Simulation summary

## ScNi₂P₂ in I4/mmm, (100) slab, film 3.7 angstroms in thickness
HSE03 results
calculated energy gap: 0.00 eV

## Ba3MgFe2O9 in P-3m1
AM05+U results
maximum site-projected spin moment: 2.867 μB

## Ta₂Mo₉ in P1̄, (100) slab, film 15.5 angstroms in thickness
DFT-PBEsol results
average DOS within approximately ±0.2 eV of the Fermi level: 0.759 states/eV per atom

## AuAg₂In in I4̄m2, (100) slab, film 8.3 angstroms in thickness
WC results
remark: doubtful
average DOS within approximately ±0.2 eV of the Fermi level: 0.305 states/eV per atom

## Nb₃W₉S₁₆Cl₂Te₆ in P3, near configuration
rVV10 results
average DOS within approximately ±0.4 eV of the Fermi level: 0.292 states/eV per atom

## molybdenum triiodide in Pmmn, tellurium replacing iodine (site 2 of 4), on 1 of 24 sublattice sites
r²SCAN+rVV10 results
remark: doubtful: the cell may not be fully relaxed
energy of substitution: 1.29 eV

## ScPd₅Ag₂ in I4/mmm, (100) slab, film 8.0 angstroms in thickness
r²SCAN+D3(BJ) results
work function φ: 4.49 eV

## CsRbNa₂S₂ in P4mm, lead replacing sodium, on 1 of 8 sublattice sites
DFT-PBEsol results
energy of substitution: 2.70 eV

## Sc₄BBi₂ in I4/mmm, (001) slab, film 15.0 angstroms in thickness
DFT (r2SCAN) results
average DOS within approximately ±0.2 eV of the Fermi level: 0.721 states/eV per atom

## alpha-TeO2 in P41212, Ca substituting for Te, 1 in 8
DD-r²SCANH results
calculated largest gap near E_F: 3.552 eV
calculated highest occupied to lowest unoccupied eigenvalue gap: 3.552 eV
lab value: undoped TeO2 (α, P41212): optical gap 3.75 eV

## chalcopyrite copper indium sulfide in I4̄2d, bismuth replacing indium, on 1 of 8 sublattice sites
DFT (r2SCAN) results
energy of substitution: 1.77 eV

## Ti₃InN in R3̄m, bismuth replacing titanium, on 1 of 21 sublattice sites
DFT-PBEsol results
lattice parameter a: 5.993 angstrom
c-axis lattice parameter: 7.251 angstrom
average distance from the dopant site to its 2 nearest neighbors: 2.613 angstrom
ΔV_atom/V_atom: 3.038 %